Simulation summary

α-cristobalite SiO2(101) with 2.4 OSiMe3 and 2.4 OH per nm², surface C atom (bonded to 3 H, and to N of the adsorbate; 1.0 Å below the adsorbate-free surface's top heavy atom) beside reacted NH (turned into CH4N (with CH3 from the slab, on Si)), coverage 0.61 per nm² by HSE06 ΔSCF on r²SCAN+rVV10 geometries (remark: its lab check passed, but had no case like this; one of several forms of this termination; other products may be lower) => core-level C 1s binding energy (from the vacuum level of the adsorbate-free surface, calibrated to one measured line) 290.73 eV
amorphous Ga-Zn mixed oxide with a molar Ga-to-Zn ratio of 1:5, O atom (bonded to 1 Ga and 2 Zn at 1.83 to 2.01 Å), non-defective cell, melt-quench realization 5 by DFT-r2SCAN (remark: such values missed their lab check; a learned potential made the glass) => quadrupole coupling C_Q of ¹⁷O 2.85 MHz, field-gradient asymmetry η 0.67